First-principles data

crystal & symmetry & theory & absorption threshold for vertical transitions at α = 1 μm⁻¹ [eV] & calculated E_onset − Eg [eV] & absorption threshold for vertical transitions at α = 10 μm⁻¹ [eV] & α_direct at λ = 589 nm [per μm] & ideal solar conversion efficiency of a 0.5 micron thick PV cell without phonon-assisted absorption [%] \\
\hline
C6H14O9 & C2/c & r2SCAN+rVV10 shifted to the HSE06 gap & 7.07 & 0.13 & 7.75 & 0.00 & 0.0 \\
TiO(SO4)·H2O & P212121 & r2SCAN shifted to the HSE06 gap & 4.21 & 0.01 & 4.21 & 0.00 & 0.0 \\
monoclinic Rb4U3O16As2 & P2_1/m & r2SCAN shifted to the HSE06 gap & 4.04 & 0.04 & 4.39 & 0.00 & 0.0 \\
triclinic PbVO5P & P-1 & r2SCAN+U shifted to the HSE06 gap & 3.01 & 0.07 & 5.28 & 0.00 & 2.7 \\
LuF3 & P-3m1 & r2SCAN shifted to the HSE06 gap & 9.85 & 0.43 & 10.82 & 0.00 & 0.0 \\
trigonal SnCaF6 & P312 & r2SCAN shifted to the HSE06 gap & 8.24 & 0.21 & 8.59 & 0.00 & 0.0 \\
monoclinic AlCoCl6 & C2 & r2SCAN+U+rVV10 shifted to the HSE06 gap & 3.57 & 0.16 & 3.68 & 0.00 & 1.0 \\
C22H28N2O6 & P-1 & r2SCAN+rVV10 shifted to the HSE06 gap & 3.19 & 0.08 & 3.95 & 0.00 & 0.9 \\
Rb3Bi2Cl9 & P321 & r2SCAN shifted to the HSE06 gap + SOC & 2.97 & 0.16 & 3.17 & 0.00 & 4.7 \\
triclinic CuPbCa2F8 & P-1 & r2SCAN shifted to the HSE06 gap & 4.23 & 0.29 & 7.69 & 0.00 & 0.0 \\
orthorhombic lanthanum hafnate & Cmc2_1 & r2SCAN shifted to the HSE06 gap & 5.84 & 0.16 & 6.24 & 0.00 & 0.0 \\
C8H16N2O3 & P-1 & r2SCAN+rVV10 shifted to the HSE06 gap & 6.25 & 0.10 & 6.49 & 0.00 & 0.0 \\
orthorhombic Ta3AgO8 & Ibam & r2SCAN shifted to the HSE06 gap & 3.84 & 0.13 & 4.55 & 0.00 & 0.2 \\
LiBF4·H2O & Pnna & r2SCAN shifted to the HSE06 gap & 9.66 & 0.24 & 11.19 & 0.00 & 0.0 \\
CsNiCl3 & P63/mmc & r2SCAN+U+rVV10 shifted to the HSE06 gap & 4.59 & 0.12 & 5.06 & 0.00 & 0.0 \\
urusovite CuAlO5As & - & r2SCAN shifted to the HSE06 gap & 4.50 & 0.07 & 4.59 & 0.00 & 0.0 \\
hexagonal AgTlSO4 & P6_3 & r2SCAN shifted to the HSE06 gap & 5.06 & 0.31 & 5.56 & 0.00 & 0.0 \\
rhombohedral ScY3Se6 & R-3 & r2SCAN+rVV10 shifted to the HSE06 gap & 3.01 & 0.08 & 3.28 & 0.00 & 4.2 \\
trigonal UInMgCl6 & P-31c & r2SCAN+U shifted to the HSE06 gap & 3.07 & 0.02 & 3.40 & 0.00 & 3.7 \\
triclinic C7H12AgBrN2O7S & P-1 & r2SCAN+rVV10 shifted to the HSE06 gap & 4.08 & 0.44 & 4.32 & 0.00 & 0.3 \\
monoclinic Mn3K2Cl8 & C2/m & r2SCAN+U+rVV10 shifted to the HSE06 gap & 5.57 & 0.46 & 6.48 & 0.00 & 0.0 \\
trigonal MgYRbBr6 & P-31c & r2SCAN+rVV10 shifted to the HSE06 gap & 5.62 & 0.06 & 5.73 & 0.00 & 0.0 \\
triclinic PuHCl3 & P-1 & r2SCAN+rVV10 shifted to the HSE06 gap & 3.31 & 0.08 & 5.75 & 0.00 & 2.2 \\
rhombohedral PbLi2GeCl6 & R3 & r2SCAN shifted to the HSE06 gap + SOC & 4.20 & 0.12 & 4.27 & 0.00 & 0.0 \\
triclinic C10H15LiO2S & P-1 & r2SCAN+rVV10 shifted to the HSE06 gap & 5.01 & 0.02 & 5.07 & 0.00 & 0.0 \\
BaTeF6 & C2/m & r2SCAN shifted to the HSE06 gap & 5.65 & 0.00 & 5.74 & 0.00 & 0.0 \\
tetragonal Ag2LiPS4 & I-4 & r2SCAN shifted to the HSE06 gap & 3.40 & 0.53 & 3.64 & 0.00 & 1.6 \\
BiGaZrO5 & C2/c & r2SCAN shifted to the HSE06 gap + SOC & 3.20 & 0.44 & 3.50 & 0.00 & 3.5 \\
Rb3AgSe2 & R-3c & r2SCAN+rVV10 shifted to the HSE06 gap & 3.40 & 0.54 & 3.89 & 0.00 & 1.8 \\
Y9Al5S21 & R3 & r2SCAN shifted to the HSE06 gap & 3.77 & 0.41 & 4.06 & 0.00 & 0.5 \\
monoclinic Sn2ZrCl8 & C2/m & r2SCAN+rVV10 shifted to the HSE06 gap & 3.42 & 0.16 & 3.45 & 0.00 & 1.5 \\
Ag2Pb3Br8 & C2/m & r2SCAN+rVV10 shifted to the HSE06 gap & 3.68 & 0.25 & 4.02 & 0.00 & 0.8 \\